DFT results

With r²SCAN, we obtain for interstitial indium in ditungsten carbide (W2C) in P-31m (remark: not checked against measurements) a solution energy (against bulk In) of 7.91 eV.
Calculations on BN in P63/mmc (layered hexagonal structure, in tension along [2-1-10], other stresses relaxed) with r2SCAN+rVV10 yield a true tensile stress (at 15% tensile strain) of 89.7 GPa, a true tensile stress (at 17.5% tensile strain) of 98.1 GPa, a true tensile stress (at 18.8% tensile strain) of 100.4 GPa, a true tensile stress (at 20% tensile strain) of 103.6 GPa and a true tensile stress (at 22.5% tensile strain) of 108.6 GPa.